Computed values

- orthorhombic Pa₃AsN₄ in Cmcm, temperature: 1600: PET-MAD corrected by r2SCAN spread in axial thermal expansivity (largest minus smallest) from 300 to 1600 K, by molecular dynamics with an interatomic potential corrected by density functional theory 2.0 ×10⁻⁶ K⁻¹